First-principles data

Within HSE06 with spin–orbit coupling, Cu2HgSiSeS3 (Cm) is found to have a undoped Seebeck coefficient (900 K) of -464 μV/K. Within r2SCAN+rVV10, ZnSiSb2 (No. 122) is found to have a rms displacement along one axis at 0 K (Zn) of 0.049 Å, a rms displacement along one axis at 0 K (Si) of 0.051 Å and a rms displacement along one axis at 0 K (Sb) of 0.039 Å. Within DFT (r2SCAN), ZnIr2S4 (No. 227) is found to have an energy above hull of 3 meV/atom, a cohesive energy of 4.57 eV/atom, a density of 7.69 g/cm³ and a formation energy with spin-orbit coupling of -0.641 eV/atom. Within DFT (r2SCAN), MgWO4 (No. 60) is found to have a highest polar longitudinal frequency of 894 cm-1. MnCr2Se4 (No. 12) (calculated at 300 K) was studied in DFT (r2SCAN), where its lattice thermal conductivity (a) equals 2.9 W/(m K), its lattice thermal conductivity (b) equals 5.9 W/(m K) and its lattice thermal conductivity (c) equals 4.2 W/(m K). Electrons in the conduction band of TlC6OF5 (No. 2) was studied in HSE06 with spin–orbit coupling, where its Seebeck coefficient at 900 K (doping 1e+18 per cm³) equals -595 μV/K, its Seebeck coefficient at 900 K (doping 1e+19 per cm³) equals -397 μV/K, its Seebeck coefficient at 900 K (doping 1e+20 per cm³) equals -208 μV/K and its Seebeck coefficient at 900 K (doping 1e+21 per cm³) equals -71 μV/K. TiP-type ZrAs was studied in DFT (r2SCAN) (remark: without LO-TO splitting), where its highest zone-center phonon equals 259 cm-1. Within DFT (r2SCAN), GaAl3N4 (Pm) (remark: signs depend on the cell's orientation) is found to have an ions' part of the Pockels coefficient (r11) of 1.43 pm/V, an ions' part of the Pockels coefficient (r31) of -0.74 pm/V, an ions' part of the Pockels coefficient (r21) of -0.72 pm/V, an ions' part of the Pockels coefficient (r62) of -0.48 pm/V, an ions' part of the Pockels coefficient (r53) of -0.49 pm/V and an ions' part of the Pockels coefficient (r23) of 0.05 pm/V. Within DFT (r2SCAN), Ca4Bi6O13 (No. 38) (remark: signs depend on the cell's orientation) is found to have an electrons' part of the Pockels coefficient (r51) of 0.13 pm/V, an electrons' part of the Pockels coefficient (r23) of -0.77 pm/V, an electrons' part of the Pockels coefficient (r33) of -0.31 pm/V, an electrons' part of the Pockels coefficient (r42) of -0.76 pm/V and an electrons' part of the Pockels coefficient (r13) of 0.11 pm/V. Electrons in the conduction band of KTaB2O6 (No. 31) was studied in r2SCAN with spin–orbit coupling, where its Seebeck coefficient at 900 K (doping 1e+18 per cm³) equals -712 μV/K, its Seebeck coefficient at 900 K (doping 1e+19 per cm³) equals -514 μV/K, its Seebeck coefficient at 900 K (doping 1e+20 per cm³) equals -318 μV/K and its Seebeck coefficient at 900 K (doping 1e+21 per cm³) equals -141 μV/K. VO (Pmmn) was studied in r2SCAN+U, where its rms displacement along one axis at 0 K (V) equals 0.038 Å and its rms displacement along one axis at 0 K (O) equals 0.052 Å. Sr2B2O5 (No. 14) (calculated at 600 K) was studied in DFT (r2SCAN), where its frequency below which heat is carried in 100 nm grains (50%) equals 49 cm-1 and its frequency below which heat is carried in 100 nm grains (90%) equals 160 cm-1. Free holes in alpha-PbO2 (No. 60) was studied in r2SCAN with spin–orbit coupling (remark: The undoped crystal's own electrons and holes change the coefficient by 10 μV/K or more up to 10²¹ per cm³ at 300 K, up to 10²¹ at 600 K and up to 10²¹ at 900 K, and the second set's often at heavier doping and lower temperature too. Those values, of which some even have their sign reversed, hang on the overlap, and on giving electrons and holes the same relaxation time. r2SCAN can close a real gap), where its highest power factor over relaxation time (300 K) equals 17 ×10¹⁰ W/(m K² s), its highest power factor over relaxation time (600 K) equals 8.5 ×10¹⁰ W/(m K² s) and its highest power factor over relaxation time (900 K) equals 0.48 ×10¹⁰ W/(m K² s). LiNdTi2O6 (No. 26) was studied in DFT (r2SCAN), where its mean phonon frequency (Li) equals 314 cm-1, its mean phonon frequency (Nd) equals 148 cm-1, its mean phonon frequency (Ti) equals 323 cm-1 and its mean phonon frequency (O) equals 423 cm-1. Within DFT (r2SCAN), BaMg3GeN4 (No. 8) is found to have an elastic constant (C46) of -6.8 GPa. Within r2SCAN+rVV10, C6H10EuN3O11P2 (C2/c) is found to have a vibrational free energy (50 K) of 176 meV/atom, a vibrational free energy (100 K) of 175 meV/atom, a vibrational free energy (200 K) of 169 meV/atom, a vibrational free energy (298 K) of 158 meV/atom, a vibrational free energy (600 K) of 103 meV/atom and a vibrational free energy (1000 K) of -11 meV/atom. Within HSE06 with spin–orbit coupling, electrons in SrAgScTe3 (P21/m) is found to have a Seebeck coefficient at 900 K (doping 1e+18 per cm³) of -449 μV/K, a Seebeck coefficient at 900 K (doping 1e+19 per cm³) of -370 μV/K, a Seebeck coefficient at 900 K (doping 1e+20 per cm³) of -180 μV/K and a Seebeck coefficient at 900 K (doping 1e+21 per cm³) of -48 μV/K. Within r2SCAN+rVV10 and r2SCAN, In2TeS5 (No. 1) is found to have a largest longitudinal e of 1.11 C/m², a largest longitudinal g of 311 mV m/N, a largest thickness coupling k2 of 10.9 %, a largest shear thickness coupling k2 of 17.7 %, a largest clamped film e31f of 0.84 C/m² and a largest harvesting figure of 3.8 GPa. Within DFT (r2SCAN), CuSi (No. 71) is found to have a resistivity at 300 K (a) of 6.8 μΩ cm, a resistivity at 300 K (b) of 7.0 μΩ cm and a resistivity at 300 K (c) of 8.8 μΩ cm. Within r2SCAN+U and HSE06, AgNiInF6 (No. 163) is found to have a highest polar longitudinal frequency of 501 cm-1. Mg2MoO4 (No. 91) (calculated at 300 K) was studied in r2SCAN+U, where its frequency below which heat is carried in 100 nm grains (50%) equals 94 cm-1 and its frequency below which heat is carried in 100 nm grains (90%) equals 225 cm-1. Zr5Ge4 (No. 92) (calculated at 600 K) was studied in DFT (r2SCAN), where its median free path (heat carriers) equals 20 nm, its median speed (heat carriers) equals 3.1 km/s and its median lifetime (heat carriers) equals 6.2 ps. BiScS3 (No. 161) was studied in DFT (r2SCAN), where its powder d equals 3.35 pm/V, its largest d with pump and harmonic polarised alike equals 8.24 pm/V and its Miller ratio equals 0.006 pm/V. InGa7Sb8 (No. 216) was studied in r2SCAN+rVV10, where its mean on site force constant (In) equals 139 N/m, its mean on site force constant (Ga) equals 125 N/m and its mean on site force constant (Sb) equals 150 N/m.